Simulation summary

Q: What does PBEsol give for MoZrC2 in P4/mmm (-0.75% equibiaxial strain in (001))?
A: The density of states N(E) averaged over approximately EF ± 0.2 eV is 0.413 states/eV per atom, the Fermi-surface average of vF is 6.360 10⁵ m/s and the avg. in-plane stress (+ = tension) is -5.528 GPa.